At the DFT (PBEsol) level, monoclinic Au2AgPd7Sn2 intermetallic [Cm] (remark: doubtful) shows an energy of mixing from AuAg4Sn and AuPd4Sn in the Amm2 structure of -15.34 meV/atom.